| Formula | Functional | Remark | Result |
|---|---|---|---|
| ZrSi(010)/BaB$_{2}$Se$_{6}$(001) interface | r2SCAN+rVV10 | this method failed a lab check: work of separation | separation work 0.88 J/m^2 |
| RuAl(110) on WB(112) (α-MoB structure) | r2SCAN+rVV10 | - | ideal work of separation (W$_{sep}$) 4.66 J/m^2; work of adhesion W$_{ad}$ (at most 2γ_metal) 4.66 J/m^2; wetting angle θ 43 deg; interfacial separation 1.73 Å |
| Ru$_{5}$Si$_{3}$(010)/Sr$_{2}$NI(0001) interface | r2SCAN+rVV10 | this method failed a lab check: work of separation | separation work 0.57 J/m^2 |
| Cu$_{2}$ZnSnSe$_{4}$(100)/monoclinic Al$_{2}$O$_{3}$(100) interface | r2SCAN+rVV10 | - | separation work 0.20 J/m^2; shortest interatomic distance across the interface 3.00 Å; dipole-induced potential shift at the interface -0.19 eV |
| In$_{4}$Te$_{3}$(010)/AlSb(110) interface | r2SCAN+rVV10 | - | separation work 0.53 J/m^2; shortest interatomic distance across the interface 2.63 Å; dipole-induced potential shift at the interface -0.15 eV |
| cubic ZrO$_{2}$(110)/GaAs(110) interface | r2SCAN+rVV10 | - | separation work 0.71 J/m^2; shortest interatomic distance across the interface 1.84 Å; dipole-induced potential shift at the interface -0.50 eV |
| P-62m TaN(10-11) on P42/nmc ZrO2(100) | r2SCAN+rVV10 | this method failed a lab check: work of separation | separation work 1.89 J/m^2 |
| I4/mcm Ta5Si3(110) on P42/mnm Ti2N(110) | r2SCAN+rVV10 | - | separation work 4.47 J/m^2; shortest interatomic distance across the interface 2.35 Å; work function difference (Ta$_{5}$Si$_{3}$ minus Ti$_{2}$N) 0.60 eV |
| P42/mnm IrO2(110) on Pmmn Ag3Sn(001) | r2SCAN+rVV10 | - | separation work 1.87 J/m^2; shortest interatomic distance across the interface 2.22 Å; work function difference (IrO$_{2}$ minus Ag$_{3}$Sn) 1.59 eV |
| P4/nmm LaSF(001) on F-43m GaN(100) | r2SCAN+rVV10 | - | separation work 2.05 J/m^2; shortest interatomic distance across the interface 1.69 Å; dipole-induced potential shift at the interface -2.34 eV |
| AlInN$_{2}$(100) [wurtzite (11-20)]/WSe$_{2}$(0001) interface | r2SCAN+rVV10 | - | separation work 0.44 J/m^2; shortest interatomic distance across the interface 3.05 Å; dipole-induced potential shift at the interface 0.26 eV |
| NiGe(001)/tetragonal HfO$_{2}$(100) interface | r2SCAN+rVV10 | this method failed a lab check: work of separation | separation work 1.48 J/m^2 |
| C2/c NdB3O6(10-1) on R-3m NaYS2(10-14) | r2SCAN+rVV10 | - | separation work 0.64 J/m^2; shortest interatomic distance across the interface 2.41 Å; dipole-induced potential shift at the interface 0.04 eV |
| IrGe$_{4}$(0001)/RuAl(110) interface | r2SCAN+rVV10 | - | separation work 3.21 J/m^2; shortest interatomic distance across the interface 2.36 Å; work function difference (IrGe$_{4}$ minus RuAl) -0.21 eV |
| ZnAl$_{2}$O$_{4}$(100)/Cu$_{2}$ZnGeSe$_{4}$(001) interface | r2SCAN+rVV10 | - | separation work 1.12 J/m^2; shortest interatomic distance across the interface 1.89 Å; dipole-induced potential shift at the interface 1.09 eV |
| RbSmS$_{2}$(10$\bar{1}$4)/SnSe(100) [Pnma] interface | r2SCAN+rVV10 | - | separation work 0.52 J/m^2; shortest interatomic distance across the interface 2.88 Å; dipole-induced potential shift at the interface -0.87 eV |